First-principles data

- amorphous 3:2:1 indium-gallium-zinc oxide, O atom (bonded to 4 In at 2.14 to 2.23 Å), sample 3, generated by quenching, no defect introduced: r2SCAN with semicore states (remark: such values missed their lab check; a learned potential made the glass) ¹⁷O quadrupole coupling constant (C_Q) -1.56 MHz